HfZr2S3Se3 [Cm], +1.6% biaxial strain in the (001) plane, other dimensions held / r2SCAN+D3(BJ) (remark: doubtful) / electron effective mass 0.71 mₑ
Ca4Mg2As2BiSb [#8] / r²SCAN / electron effective mass 0.33 mₑ
InGaAlS3 [#8] / r2SCAN+D3(BJ) (remark: doubtful) / electron effective mass 0.42 mₑ
α-B [R-3m] / TASK / electron effective mass 0.55 mₑ; vs experiment: B (β-rhombohedral, R-3m): electron mass = 4.5 m_e